Relaxed structures from a DFT study of these cases:
- the reaction C6H6O3P* + H* → PhPO3H2 at a full inhibitor layer of phenylphosphonic acid (bound by PhPO3H2 + OH* → PC6H6O3* + H2O; 3.4 per nm²) on amorphous SiO2 with 4.1 OH per nm²
- the reaction C6H6O3P* + H* → C6H6 + HO3P* at a full inhibitor layer of phenylphosphonic acid (bound by PhPO3H2 + OH* → PC6H6O3* + H2O; 3.4 per nm²) on amorphous SiO2 with 4.1 OH per nm²

They can include metastable forms and reference structures, such as a clean host or a free molecule. Learned potentials proposed many of the starting structures, and made any amorphous part.

A slab (C30H37O70P5Si29), relaxed in r2SCAN+rVV10 with the first 34 atoms held:
171
Lattice="12.0481 0 0 -0.1842 12.0409 0 0 0 32.5" pbc="T T F"
H 6.495 8.504 6
H 1.397 2.37 6.221
H 5.891 4.253 6.189
H 11.44 11.547 6.236
O 0.269 11.591 6.618
O 0.771 2.226 6.933
O 8.161 3.645 7.092
H 10.633 4.226 7.212
Si 6.606 3.958 7.436
Si 6.571 8.685 7.449
Si 0.771 0.764 7.654
O 7.192 10.182 7.744
H 2.94 4.14 7.884
Si 9.444 3.98 8.027
O 5.941 2.668 8.148
O 7.549 7.546 8.092
O 5.076 8.57 8.086
O 2.237 0.405 8.21
O 6.488 5.182 8.481
O 9.145 0.083 8.704
O 11.695 0.874 8.784
O 9.067 5.368 8.81
O 3.884 10.753 8.875
O 9.703 2.679 8.951
Si 7.654 6.183 8.968
Si 7.948 10.878 9.001
Si 3.326 0.06 9.347
Si 10.2 1.178 9.301
Si 4.285 9.267 9.312
O 8.806 9.659 9.647
O 2.968 8.441 9.835
O 6.863 11.426 10.101
O 5.329 9.28 10.562
O 2.308 11.819 10.685
Si 3 4.305 9.329
O 3.009 5.896 9.497
O 4.473 1.16 9.663
Si 5.353 2.517 9.657
O 4.361 3.737 9.993
O 1.77 3.604 10.117
O 7.331 6.444 10.525
Si 2.846 7.036 10.6
O 6.531 2.64 10.774
O 10.347 1.099 10.904
Si 9.188 9.477 11.218
O 1.404 6.82 11.317
O 10.655 10.056 11.472
Si 1.285 3.337 11.642
O 11.719 3.29 11.561
O 4.127 7.055 11.611
O 9.051 3.173 11.748
O 9.037 7.959 11.734
Si 7.106 11.487 11.719
Si 10.458 2.359 11.932
Si 4.995 8.406 11.929
O 7.938 0.875 12.042
Si 7.613 2.452 11.961
Si 7.698 7.069 11.965
Si 1.98 0.319 12.107
O 8.157 10.346 12.105
O 1.956 1.947 12.171
O 0.293 11.866 12.325
O 6.443 7.965 12.488
O 1.716 4.588 12.601
Si 1.202 6.122 12.779
Si 11.417 10.634 12.768
O 5.899 11.327 12.8
O 4.044 9.31 12.872
H 4.165 3.123 12.953
O 7.997 5.92 13.048
O 0.296 9.389 13.218
O 2.729 11.664 13.232
O 10.754 1.799 13.412
O 7.081 2.839 13.443
O 11.767 6.067 13.447
H 5.524 5.09 13.533
O 1.947 7.205 13.75
Si 3.355 10.331 13.916
O 10.39 11.246 13.888
C 4.114 3.533 13.955
C 4.873 4.646 14.276
Si 1.141 8.527 14.296
Si 5.862 11.431 14.437
Si 10.266 0.696 14.481
O 9.27 4.133 14.52
Si 8.593 5.6 14.517
H 2.753 2.036 14.684
O 8.724 1.081 14.785
Si 7.369 1.976 14.787
O 2.276 9.537 14.816
O 6.162 0.908 14.918
C 3.318 2.929 14.922
Si 11.322 6.573 14.942
O 9.732 6.69 14.92
O 4.458 10.858 14.958
O 7.01 10.528 15.127
O 5.903 7.597 15.255
O 0.022 7.965 15.321
H 6.753 8.1 15.336
H 9.701 3.918 15.384
C 4.843 5.152 15.577
O 7.447 5.692 15.655
O 11.127 0.872 15.848
O 7.235 2.894 16.128
O 11.843 5.539 16.098
O 8.251 8.645 16.107
C 3.246 3.464 16.2
P 6.064 6.3 16.155
P 7.791 10.011 16.406
C 3.999 4.581 16.525
O 8.94 11.05 16.632
H 1.973 11.508 16.66
H 2.638 2.982 16.947
O 10.268 3.809 16.943
H 8.557 11.918 16.948
H 5.083 9.077 17.064
P 11.756 0.831 17.289
H 9.109 6.631 17.325
H 2.837 9.292 17.283
C 1.369 10.841 17.264
O 0.859 1.776 17.357
P 11.35 4.766 17.381
H 3.982 4.988 17.527
P 7.423 2.488 17.65
O 6.041 6.496 17.609
C 1.865 9.6 17.639
O 8.195 1.196 17.698
H 0.685 3.095 17.726
C 0.097 11.235 17.678
H 5.477 0.364 17.755
H 9.031 3.838 17.846
C 6.782 10.112 17.884
O 0.541 4.114 18.001
C 5.524 9.51 17.953
H 9.69 1.263 18.059
C 5.101 1.2 18.333
O 10.653 1.152 18.329
O 8.145 3.676 18.32
C 9.515 6.584 18.327
C 1.11 8.757 18.442
C 5.853 2.373 18.452
C 11.391 10.384 18.489
C 10.68 5.865 18.612
H 1.498 7.785 18.728
H 10.414 10.694 18.831
H 3.281 0.202 18.864
C 11.898 9.154 18.872
C 3.869 1.106 18.962
H 8.33 11.095 19.022
H 7.909 7.751 19.108
C 7.355 10.63 19.052
C 5.376 3.444 19.211
H 3.896 8.945 19.226
C 4.86 9.432 19.17
H 5.952 4.36 19.277
C 8.834 7.238 19.344
H 11.309 8.506 19.506
C 3.39 2.175 19.712
C 4.143 3.335 19.841
C 11.167 5.821 19.922
H 0.01 5.247 20.142
H 2.419 2.102 20.189
C 5.429 9.961 20.32
C 6.678 10.565 20.26
H 3.764 4.168 20.421
C 9.318 7.188 20.645
C 10.488 6.49 20.932
H 7.129 10.986 21.15
H 4.899 9.899 21.263
H 8.78 7.69 21.441
H 10.865 6.453 21.947

A slab (C24H30O67P4Si29), relaxed in r2SCAN+rVV10 with the first 34 atoms held:
154
Lattice="12.0481 0 0 -0.1842 12.0409 0 0 0 32.5" pbc="T T F"
H 6.495 8.504 6
H 1.397 2.37 6.221
H 5.891 4.253 6.189
H 11.44 11.547 6.236
O 0.269 11.591 6.618
O 0.771 2.226 6.933
O 8.161 3.645 7.092
H 10.633 4.226 7.212
Si 6.606 3.958 7.436
Si 6.571 8.685 7.449
Si 0.771 0.764 7.654
O 7.192 10.182 7.744
H 2.94 4.14 7.884
Si 9.444 3.98 8.027
O 5.941 2.668 8.148
O 7.549 7.546 8.092
O 5.076 8.57 8.086
O 2.237 0.405 8.21
O 6.488 5.182 8.481
O 9.145 0.083 8.704
O 11.695 0.874 8.784
O 9.067 5.368 8.81
O 3.884 10.753 8.875
O 9.703 2.679 8.951
Si 7.654 6.183 8.968
Si 7.948 10.878 9.001
Si 3.326 0.06 9.347
Si 10.2 1.178 9.301
Si 4.285 9.267 9.312
O 8.806 9.659 9.647
O 2.968 8.441 9.835
O 6.863 11.426 10.101
O 5.329 9.28 10.562
O 2.308 11.819 10.685
Si 3.028 4.306 9.329
O 3.073 5.899 9.467
O 4.475 1.159 9.662
Si 5.36 2.511 9.655
O 4.384 3.737 9.997
O 1.814 3.619 10.151
O 7.292 6.357 10.54
Si 2.874 7.025 10.576
O 6.546 2.638 10.759
O 10.339 1.071 10.899
O 1.418 6.792 11.242
Si 9.189 9.448 11.21
O 11.713 3.263 11.471
O 10.678 9.939 11.519
Si 1.27 3.316 11.648
O 4.129 7.06 11.613
O 9.001 7.908 11.601
O 9.069 3.189 11.734
Si 7.126 11.489 11.726
Si 10.464 2.349 11.892
Si 7.634 2.456 11.934
Si 7.677 7.049 11.942
Si 4.987 8.415 11.935
O 7.967 0.883 12.005
Si 1.957 0.28 12.12
O 8.167 10.331 12.098
O 1.916 1.917 12.195
O 0.279 11.782 12.3
O 6.441 7.967 12.475
O 1.584 4.582 12.636
Si 1.119 6.141 12.697
Si 11.408 10.57 12.811
O 4.058 9.311 12.902
O 5.949 11.38 12.855
H 4.219 3.499 13
O 7.999 6.014 13.157
O 11.612 6.268 13.162
O 2.664 11.583 13.25
O 10.763 1.834 13.383
O 7.132 2.859 13.421
O 0.241 9.349 13.407
H 5.541 5.477 13.619
O 1.911 7.144 13.71
O 10.364 11.244 13.862
C 4.215 3.846 14.028
Si 3.338 10.295 13.97
O 9.566 7.749 14.301
Si 10.293 0.701 14.439
C 4.96 4.962 14.372
Si 1.144 8.418 14.386
Si 10.927 6.853 14.526
Si 5.87 11.496 14.494
Si 8.614 6.427 14.611
O 8.736 1.054 14.703
H 2.896 2.293 14.746
Si 7.428 1.997 14.759
O 2.309 9.42 14.894
O 6.195 0.981 15.004
C 3.479 3.17 14.995
O 4.447 10.916 14.954
O 9.986 5.598 15.134
O 5.675 7.908 15.216
H 6.355 8.604 15.233
O 6.995 10.567 15.215
O 0.028 7.67 15.349
C 4.98 5.398 15.699
O 11.122 0.894 15.796
O 7.507 6.282 15.755
O 7.581 3.08 15.966
P 6.027 6.728 16.227
C 3.479 3.616 16.311
O 1.534 1.23 16.364
H 9.55 4.661 16.618
O 8.192 8.865 16.553
P 7.729 10.253 16.62
C 4.233 4.726 16.667
H 1.637 10.693 16.796
O 8.891 11.286 16.753
P 0.199 0.974 16.91
H 2.895 3.078 17.045
H 4.862 9.691 17.029
H 8.883 0.167 17.065
P 8.239 3.057 17.412
O 9.218 4.271 17.456
C 0.868 10.488 17.528
O 8.924 1.754 17.673
H 4.269 5.073 17.693
O 5.95 7.026 17.655
C -0.065 11.481 17.826
H 10.698 2.084 17.891
O 11.68 2.103 17.852
H 1.543 8.491 17.938
C 5.252 10.189 17.906
C 6.583 10.615 17.947
H 5.968 1.511 18.172
C 0.818 9.262 18.18
C 6.936 3.409 18.554
C 5.935 2.445 18.723
C 11.031 11.253 18.82
H 3.39 10.074 18.956
C 4.424 10.392 19
H 7.624 5.38 19.079
C 11.891 9.028 19.142
C 7.076 11.21 19.113
H 10.328 12.035 19.083
C 6.876 4.618 19.245
H 8.106 11.536 19.163
C 10.983 10.028 19.471
C 4.887 2.69 19.594
H 11.844 8.069 19.644
H 4.107 1.948 19.714
C 5.822 4.853 20.119
H 10.232 9.85 20.231
C 4.919 10.992 20.152
C 6.247 11.395 20.21
C 4.834 3.892 20.295
H 5.764 5.802 20.635
H 4.009 4.085 20.97
H 4.268 11.144 21.005
H 6.637 11.867 21.104

A slab (C24H31O70P5Si29), relaxed in r2SCAN+rVV10 with the first 34 atoms held:
159
Lattice="12.0481 0 0 -0.1842 12.0409 0 0 0 32.5" pbc="T T F"
H 6.495 8.504 6
H 1.397 2.37 6.221
H 5.891 4.253 6.189
H 11.44 11.547 6.236
O 0.269 11.591 6.618
O 0.771 2.226 6.933
O 8.161 3.645 7.092
H 10.633 4.226 7.212
Si 6.606 3.958 7.436
Si 6.571 8.685 7.449
Si 0.771 0.764 7.654
O 7.192 10.182 7.744
H 2.94 4.14 7.884
Si 9.444 3.98 8.027
O 5.941 2.668 8.148
O 7.549 7.546 8.092
O 5.076 8.57 8.086
O 2.237 0.405 8.21
O 6.488 5.182 8.481
O 9.145 0.083 8.704
O 11.695 0.874 8.784
O 9.067 5.368 8.81
O 3.884 10.753 8.875
O 9.703 2.679 8.951
Si 7.654 6.183 8.968
Si 7.948 10.878 9.001
Si 3.326 0.06 9.347
Si 10.2 1.178 9.301
Si 4.285 9.267 9.312
O 8.806 9.659 9.647
O 2.968 8.441 9.835
O 6.863 11.426 10.101
O 5.329 9.28 10.562
O 2.308 11.819 10.685
Si 2.996 4.302 9.34
O 3.006 5.894 9.513
O 4.48 1.159 9.667
Si 5.364 2.517 9.677
O 4.364 3.736 9.992
O 1.769 3.621 10.154
O 7.27 6.466 10.501
Si 2.843 7.041 10.607
O 10.305 1.045 10.89
O 6.504 2.637 10.86
Si 9.188 9.458 11.212
O 1.398 6.865 11.318
O 10.682 9.969 11.452
O 11.696 3.219 11.556
O 4.116 7.065 11.626
O 9.059 3.156 11.738
Si 1.252 3.34 11.671
O 8.997 7.942 11.719
Si 7.114 11.482 11.713
Si 10.438 2.292 11.923
Si 7.652 7.064 11.938
Si 4.975 8.421 11.94
Si 7.629 2.449 12.027
Si 1.962 0.323 12.103
O 7.918 0.866 12.103
O 8.18 10.353 12.097
O 1.949 1.952 12.183
O 0.261 11.881 12.264
O 6.417 7.958 12.52
O 1.589 4.628 12.621
Si 11.452 10.603 12.716
Si 1.103 6.172 12.762
O 5.883 11.305 12.761
O 7.951 5.838 12.949
O 4.01 9.314 12.885
O 0.44 9.429 13.134
O 11.608 6.299 13.285
O 2.677 11.653 13.252
O 10.645 1.65 13.364
H 3.973 2.513 13.43
O 7.295 2.845 13.579
H 5.575 4.343 13.823
O 1.883 7.171 13.802
Si 3.339 10.341 13.945
O 10.41 11.127 13.858
C 3.825 3.185 14.265
Si 1.161 8.556 14.289
Si 5.894 11.434 14.393
Si 10.331 0.573 14.502
C 4.731 4.21 14.484
Si 8.49 5.785 14.468
Si 11.083 6.832 14.75
O 9.484 7.06 14.662
O 9.404 4.465 14.791
O 6.228 0.909 14.882
Si 7.492 1.914 14.912
H 1.999 2.254 14.927
O 11.738 3.421 14.905
O 2.291 9.531 14.894
O 4.486 10.891 14.93
O 8.828 0.99 14.979
O 7.1 10.571 15.037
C 2.729 3.034 15.104
O -0.083 8.097 15.239
O 7.183 5.692 15.416
O 5.511 7.578 15.408
P 10.756 4.218 15.631
C 4.574 5.039 15.59
H 6.412 8.122 15.678
O 11.36 0.604 15.775
O 11.292 5.691 15.892
P 5.82 6.203 16.018
C 2.537 3.903 16.173
O 7.611 8.479 16.201
O 7.358 2.814 16.251
C 3.471 4.89 16.438
P 7.614 9.953 16.41
H 11.708 10.074 16.452
O 9.023 10.497 16.661
H 1.676 3.771 16.815
H 4.825 9.39 16.897
H 5.197 1.083 16.976
O 10.263 3.712 16.995
H 9.186 11.413 17.152
H 3.368 5.525 17.31
P 11.305 0.77 17.362
H 10.978 3.074 17.434
O 5.991 6.27 17.529
C 0.033 10.194 17.459
O 9.831 0.575 17.734
H 2.891 0.701 17.74
C 4.775 1.724 17.739
H 0.572 8.131 17.67
C 5.198 9.976 17.726
C 6.522 10.435 17.738
O 11.894 2.063 17.822
P 7.209 3.104 17.805
H 6.709 5.482 17.869
O 7.548 4.526 18.116
C -0.041 11.439 18.079
C 3.476 1.505 18.172
H 8.854 1.573 18.167
C 0.532 9.099 18.153
C 5.52 2.776 18.271
O 8.077 2.099 18.577
H 3.329 9.918 18.758
C 4.355 10.262 18.785
C 6.99 11.146 18.845
H 8.018 11.474 18.895
C 2.917 2.323 19.146
C 4.959 3.589 19.263
H 1.888 2.175 19.444
C 0.386 11.579 19.404
C 0.948 9.241 19.471
C 3.663 3.357 19.699
H 5.536 4.405 19.679
H 0.488 0.5 19.894
C 4.821 10.994 19.872
C 6.138 11.428 19.904
H 1.324 8.382 20.015
C 0.88 10.483 20.095
H 3.229 3.995 20.46
H 4.151 11.229 20.692
H 6.509 11.997 20.747
H 1.199 10.594 21.125
